r2SCANh run on SrAu2SnSeS3 (P1) (remark: doubtful: it includes the strain energy of another functional's geometry) finished: mixing energy relative to SrAu2SnSe4 and SrAu2SnS4 in the I222 structure = 0.259 meV/atom